## ZnSnSSe in Cm
r2SCAN meta-GGA results
bulk modulus K: 8 GPa

## CaMg₇ in P-6m2
GGA-PBEsol results
bulk modulus K: 33 GPa

## MgK₂ZnH₄F₂ in I4/mmm
GGA-PBEsol results
bulk modulus K: 44 GPa

## Cs₄Sn₃PbSb₄ in P3m1
PET-MAD-S 1.6 (machine-learned potential) results
bulk modulus K: 20 GPa

## NaIrSSe in R3m
PET-OMAD-S (machine-learned potential) results
bulk modulus K: 65 GPa

## SnGe₄Pb in P3m1
PET-OMAD-S (machine-learned potential) results
bulk modulus K: 48 GPa

## AgCu₃Al₂ in P3m1
PET-OMat-S (machine-learned potential) results
bulk modulus K: 110 GPa

## Li2MgZn in Fm-3m
HSE06 hybrid DFT results
bulk modulus K: 30 GPa

## WRuAl₂ in Amm2
PET-OMat-S (machine-learned potential) results
bulk modulus K: 179 GPa

## Na3InI3Cl3 in P1
PET-OMAD-S (machine-learned potential) results
bulk modulus K: 18 GPa

## Zn₆TiO₈ in Fm-3m
optPBE-vdW results
bulk modulus K: 141 GPa

## CuAg₃Ge₂Se₂Te₄ in P1
GGA-PBEsol results
bulk modulus K: 52 GPa

## Hf3S4Te2 in P3m1
HSE06+D3(BJ) results
bulk modulus K: 41 GPa

## YSO in Cmce
GGA-PBEsol results
bulk modulus K: 111 GPa

## V₄GaSi in P4/mmm
HSE06 hybrid DFT results
bulk modulus K: 195 GPa

## Ag₂NiCu in P4/mmm
PET-OMat-S (machine-learned potential) results
bulk modulus K: 121 GPa